Calculated properties

* gas-phase reaction HfF4(NH3) → HfF4 + NH3: PBE0-D3(BJ) (remark: not checked against measurements) bond-breaking enthalpy at 298 K 95.7 kJ/mol, reaction entropy ΔS_r (298 K, 1 bar) 127 J/(mol K)
* (Al, H) co-doped rutile TiO2 (1 Ti-site Al and 1 interstitial H in 8 f.u.), lowest arrangement found, (110) film clamped to the lattice of RuO2, space group P1, the ideal rutile cell's axes a ≤ b: r²SCAN+rVV10 (remark: this method missed its lab check; the cell is polar, so this may be a frozen ferroelectric's response; r2SCAN+rVV10 missed a lab check of how strain shifts anatase's soft mode; undoped rutile TiO2 comes out much too soft) polar soft-mode frequency ω_SM along a 40 cm⁻¹, soft phonon frequency for polarization along b 40 cm⁻¹, soft-mode wavenumber along c 40 cm⁻¹, proportion of the ionic dielectric response along a arising from the soft phonon 0.41, soft-mode dielectric strength normalised to the sum over all polar phonons (E ∥ b) 0.44, Δε_soft/ε_ion along c 0.17
* the gas-phase dissociative ionization e⁻ + RuO2 → RuO⁺ + O + 2 e⁻: CCSD(T)//ωB97X-D3(BJ) (remark: not checked against measurements; some of this molecule's thresholds have a large triples correction; a ground state's spin is unsure; spin-contaminated) thermodynamic threshold (T = 0 K) 14.05 eV
* a-In–Ga–Zn–O with cation ratio In:Ga:Zn = 3:2:1, In atom (bonded to 6 O; 2.69 Å from the defect) at interstitial H (charge -1; as a hydroxyl; nearest metals Zn at 2.3 Å, Ga at 2.5 Å, In at 2.7 Å, In at 2.7 Å and In at 2.7 Å): r2SCAN (remark: such values missed their lab check, which had only other elements; a learned potential made the glass; it may ionize in a larger cell; metals trap two of the electrons, and in HSE06 such forms are almost never as stable as charge +1; includes a lasting rearrangement of the glass) ¹¹⁵In NQCC (C_Q) 161 MHz, electric-field-gradient (EFG) asymmetry η 0.74
* gas-phase dissociation Sn(vinyl)⁻ → Sn⁻ + C2H3: ωB97M-V//ωB97X-D3(BJ) (remark: not checked against measurements) dissociation energy at 0 K 2.53 eV
* amorphous Ta2O5 with 4.7 OH/nm², reaction O-H* + Hf(MeCp)2Me2 → O-Hf(MeCp)2Me* + CH4 (Hf(MeCp)2Me2 = dimethylbis(methylcyclopentadienyl)hafnium), 1.27 nm² cell, gas at 10 Pa: transition-state theory on rev-vdW-DF2//r²SCAN+rVV10 (remark: this method missed its lab check on sticking probabilities; one patch of a glass that a learned potential made; the saddle covers only part of the step; the slab has a lower form) Arrhenius activation energy referenced to the adsorbed state at 250 °C 0.24 eV, log10 of the first-order rate constant for reaction of the adsorbed species, in s⁻¹, at 250 °C 9.8, lg(k_rev/s⁻¹), T = 250 °C -9.5, log10 of the reactive sticking coefficient at 250 °C 0.0
* S substituting for one Al atom at a depth of 4.9 Å in Al/Sc-terminated Al3Sc(111): BEEF-vdW on rescaled rev-vdW-DF2 geometries (remark: the same calculation in rev-vdW-DF2 missed its lab check on pure metals) energy to replace one aluminum atom with sulfur, using gaseous H2S minus H2 as the source and solid aluminum as the sink 0.36 eV
* F–Mo pair (neutral atoms, isolated), lowest electronic state found, classical scattering by the repulsive part of the potential, by centre-of-mass energy: scalar-relativistic Hartree-Fock (remark: not checked against measurements) diffusion cross section at 100 eV 2.74 Å², diffusion cross section at 300 eV 1.65 Å², diffusion cross section at 1000 eV 0.853 Å², diffusion cross section at 3000 eV 0.389 Å²
* Ga2 Y1 [P6/mmm], r2SCAN structure: r²SCAN + Boltzmann transport with a constant mean free path (remark: this method missed its lab check; the lattice has imaginary phonons at 295 K in one or more functionals) initial slope dρ_H/dB of the ordinary Hall resistivity for B ∥ a at 295 K (negative if electron-like) 0.406 ×10⁻¹⁰ m³/C, ordinary weak-field Hall coefficient at 295 K with the field along the c axis (negative for electron-like carriers) 1.35 ×10⁻¹⁰ m³/C, direction-averaged ordinary low-field Hall coefficient R_H at 295 K (negative for electrons) 0.722 ×10⁻¹⁰ m³/C
* c-silicon, substitutional Ag impurity, charge -2, spin 1/2, about C1 symmetry, nucleus: Si with 4 Si at 2.36 to 2.37 Å, 5.84 Å from the atom with the most spin: HSE06 (remark: rough, as it's sensitive to the k-mesh; the isotropic part lacks core polarization) A_iso(²⁹Si) -24.2 MHz, anisotropic ²⁹Si hyperfine constant b (A∥ = a + 2b) -3.68 MHz
* gas-phase dissociative ionization e⁻ + InMeF → InMe + F⁺ + 2 e⁻: r²SCAN-D4//ωB97X-D3(BJ) (remark: not checked against measurements) thermodynamic threshold (T = 0 K) 21.39 eV
* gas-phase reaction SnH3(NH2) → SnH2 + NH3: transition-state theory on ωB97M-V//PBE0-D3(BJ) (remark: not checked against measurements) base-10 logarithm of the high-pressure limiting rate constant (in s⁻¹) at 200 °C -9.9, base-10 logarithm of the high-pressure limiting rate constant (in s⁻¹) at 300 °C -5.9, base-10 logarithm of the high-pressure limiting rate constant (in s⁻¹) at 400 °C -3.0
* bare Ru(0001), surface Ru atom (bonded to 9 Ru, and to 2 C and W of the adsorbate; 0.1 Å above the adsorbate-free surface's top heavy atom) beside intact adsorbed W(CO)6, coverage 0.99 per nm²: r²SCAN+rVV10 (remark: at best metastable, as a reacted form is lower) min. Ru-Ru bond distance 2.64 Å, Ru-Ru bond length (max) 2.78 Å, shortest surface–adsorbate Ru–C distance 2.10 Å, maximum Ru–C bond distance to the adsorbate 2.36 Å, Ru–W(ads) bond length 2.75 Å
* glassy InGaZnO4, O atom (bonded to 2 In and 1 Ga; 3.63 Å from the defect) at an O vacancy holding two H (charge +2; as one H on metal and a hydroxyl; the missing O was bonded to 2 Ga and 1 Zn; nearest metals Ga at 2.0 Å, Zn at 2.1 Å, Ga at 2.5 Å, Ga at 3.1 Å and In at 3.4 Å): HSE06 on r²SCAN geometries (remark: such values missed their lab check; a learned potential made the glass) ¹⁷O quadrupolar coupling constant C_Q 5.82 MHz
* aqueous-phase peracetic acid oxidation of the Si-Sn bond in a Si(OH)3-SnH3 cluster representing SiGeSn, 3 further explicit waters, etchant at 1 mol/L, multistep oxidation: ωB97M-V/C-PCM//B3LYP-D4 (remark: this method missed its lab check; the change with temperature is unreliable) log10 k (Eyring, per bond, k in s⁻¹, 80 °C, 1 M etchant) 0.4
* dissociative electron ionisation of an isolated SeOBr molecule giving neutral SeO, Br⁺ and 2 outgoing electrons: CCSD(T)//ωB97X-D3(BJ) (remark: not checked against measurements) thermodynamic threshold (T = 0 K) 13.41 eV
* gaseous TaCl2(NMe2)⁻, doublet, anion of: dichloro(dimethylamido)tantalum: ωB97X-D3(BJ) (remark: a ground state's spin is unsure) center–ligand internuclear distance R(Ta–Cl) 2.355 Å, Ta-N internuclear distance 1.989 Å, θ(Cl–Ta–Cl) 148 degrees, Cl-Ta-N bond angle 106 degrees
* HfO2 (hafnia) [Pca21], Pd at the Hf position: r²SCAN with HSE06 band edges ZPL energy for electron capture by the -1 charge state 3.18 eV, relaxation energy for electron capture in charge state -1 1.17 eV, mean phonon energy E_ph for capture of an electron by the -1 charge state 68 meV, lower limit on the Huang–Rhys factor for electron capture by a center of charge -1 17.2, classical energy barrier to non-radiative electron capture by the defect in charge state -1 0.87 eV, free-to-bound emission linewidth at 300 K (electron capture in charge state -1) 0.71 eV
* quartz (silicon dioxide) [P3221], vacancy on the O sublattice next to Ge at the Si position, charge -1, spin 1/2, about C1 symmetry, nucleus: O with 2 Si at 1.60 to 1.66 Å, 3.45 Å from the atom with the most spin: HSE06 (remark: a lower, rearranged state exists) a_iso(¹⁷O) -33.0 MHz, uniaxial hyperfine constant b of the oxygen-17 nucleus (A∥ = a + 2b) -1.97 MHz, ¹⁷O quadrupole coupling constant -5.64 MHz, EFG asymmetry (V_xx − V_yy)/V_zz 0.11, net unpaired spin inside the atomic Voronoi polyhedron 0.013 electrons, s-orbital spin population in the atom's PAW sphere 0.003 electrons
* amorphous In-Zn-O with In:Zn = 1:2, O atom (bonded to 2 In and 2 Zn at 2.02 to 2.14 Å), defect-free, quenched sample 1: LAK on r²SCAN geometries (remark: such values missed their lab check; a learned potential made the glass) ¹⁷O quadrupolar coupling constant C_Q -1.61 MHz
* Si-Si bond cleavage in SiH2(OH)-SiF3 (a cluster model of silicon) by F⁻ in aqueous solution, 3 further explicit waters, etchant at 1 mol/L, associative path: ωB97M-V/SMD//B3LYP-D4 (remark: this method missed its lab check) relative Gibbs energy of the pre-reactive complex (25 °C, separated reactants as zero) 15.6 kJ/mol, activation free energy from the separated reactants to the first transition state (Si–F bond formation) at 25 °C 24.8 kJ/mol, free-energy difference at 25 °C (first intermediate, an adduct, minus separated reactants) -7.2 kJ/mol, G_rel of the second TS (Si–Si bond rupture, 25 °C, zero at the isolated reactants) -2.7 kJ/mol, Gibbs free energy of the second intermediate (bond cleaved, new group on the central atom) relative to the separated reactants at 25 °C -14.7 kJ/mol, free-energy change for forming the third intermediate (cleaved bond, new group at the reaction centre) from the separated reactants at 25 °C -9.4 kJ/mol
* reactant complex of the gas-phase reaction Si(CH3)3(NHSi(CH3)3) + Si(NH2)4 → Si(CH3)3(NH2) + Si(CH3)3(NHSi(NH2)3), singlet; second reactant: a molecular model of an amino group; surface modeled: silicon nitride: ωB97M-V//ωB97X-D3(BJ) (remark: not checked against measurements) H_rel (298 K, separated reactants as zero) -26.8 kJ/mol
* ferroelectric LN [R3c], Mo at the Li position, with the pure elements as reservoirs: HSE06 (remark: a hybrid suits this metal reservoir poorly; not checked against measurements) E_f(q = +4, E_F = E_VBM) -10.77 eV, E_f(q = +3, E_F = E_VBM) -7.86 eV, E_f(q = +2, E_F = E_VBM) -4.69 eV, E_f(q = +1, E_F = E_VBM) -0.48 eV, E_f(q = -1, E_F = E_VBM) 8.13 eV
* surface-bound CH3CH2CH3 on silicon-terminated NiSi2(111): optB88-vdW//rev-vdW-DF2 (remark: the same calculation in rev-vdW-DF2 missed its lab check) E_ads (negative if bound) -0.37 eV, formation energy with CH4(g) and H2(g) as reference states 0.97 eV
* reaction in water in which peracetic acid oxidizes the Si–Si bond of SiH(SiH3)(OH)–SiH3 (a molecular model of silicon), 3 further explicit waters, etchant at 1 mol/L, multistep oxidation: ωB97M-V/SMD//B3LYP-D4 (remark: this method missed its lab check) maximum Gibbs energy rise from the reactants or any minimum to a later transition state at 25 °C 84.4 kJ/mol, log10 k (Eyring, per bond, k in s⁻¹, 25 °C, 1 M etchant) -2.0, Eyring log(k_2/M⁻¹ s⁻¹) per bond at 25 °C and infinite dilution -2.0
* HfF4(100) with an extra HfF4 formula unit, ligand transfer F* + BCl3 → Cl* + BFCl2, which hands Cl to the added Hf atom (originally bonded to 6 F), 1.52 nm² cell: ωB97M-V//r²SCAN+rVV10 (remark: r2SCAN+rVV10 missed its lab check on barriers; a higher saddle may lie on the way) activation energy from the adsorbed state 0.58 eV, transition state energy with respect to the separated reactants -0.36 eV, reverse barrier from the adsorbed products 0.32 eV, overall activation energy with desorption included, taken as the largest climb from any state to a later one 0.58 eV
* Li–Mg pair (neutral atoms, isolated), lowest electronic state found, relative to the separate atoms: scalar-relativistic CCSD(T) (remark: not checked against measurements) interaction energy at a separation of 0.6 Å 85.86 eV, interaction energy at a separation of 0.7 Å 52.66 eV, interaction energy at a separation of 0.8 Å 33.56 eV, interaction energy at a separation of 0.9 Å 22.42 eV, interaction energy at a separation of 1 Å 15.75 eV, interaction energy at a separation of 1.1 Å 11.61 eV
* SrNi2As2 [I4/mmm], r2SCAN structure: r²SCAN + Boltzmann transport with a constant relaxation time (remark: this method missed its lab check on Hall coefficients for a constant mean free path; so anisotropic that a polycrystal's value can lie far from the mean) initial slope dρ_H/dB of the ordinary Hall resistivity for B ∥ a at 295 K (negative if electron-like) 1.21 ×10⁻¹⁰ m³/C, ordinary weak-field Hall coefficient at 295 K with the field along the c axis (negative for electron-like carriers) -1.27 ×10⁻¹⁰ m³/C, direction-averaged ordinary low-field Hall coefficient R_H at 295 K (negative for electrons) 0.386 ×10⁻¹⁰ m³/C
* gaseous NiO(OH), name: hydroxooxonickel: ωB97M-V//ωB97X-D3(BJ) contribution of nickel 3d atomic orbitals to the molecular orbital holding the excess electron in the relaxed anion 63 %, contribution of nickel 4s atomic orbitals to the molecular orbital holding the excess electron in the relaxed anion 27 %, contribution of oxygen 2p atomic orbitals to the molecular orbital holding the excess electron in the relaxed anion 9 %, excess-electron orbital RMS radius (optimised anion) 1.1 Å
* S substituting for Ti at the (131) twin boundary in C54 TiSi2, one solute atom per 0.73 nm², with a the shortest axis and c the longest: r2SCAN (remark: not checked against measurements) Rice-Wang strengthening energy per solute atom (positive = strengthening, negative = embrittling), solute left at its as-cleaved site -3.00 eV, ΔW_sep (solute at its as-cleaved surface site) -0.66 J m-2, segregation energy at the free surface without solute redistribution after cleavage, zero at a substitutional site in bulk TiSi2 (negative = segregates) -3.79 eV
* SiO2 on the polar faces of 4H-SiC, model's only Si atom bonded to three O and one H in the amorphous SiO2 in a stack: PBEsol on HSE06 geometries (remark: atoms' shifts narrowly missed their lab check; one small model of the interface; the frozen core made Si's shifts 12% too large in test molecules; includes this model's interface dipole) initial-state Si 2p binding-energy shift (relative to the mean line inside the 4H-SiC) 0.18 eV
* gaseous VOCl, name: chlorooxovanadium: ωB97M-V//ωB97X-D3(BJ) (remark: not checked against measurements) ionization energy without geometry relaxation 9.50 eV, IE_ad 8.91 eV, vertical electron affinity EA_v 1.55 eV, AEA 1.70 eV, vertical detachment energy (VDE) of the anion 1.82 eV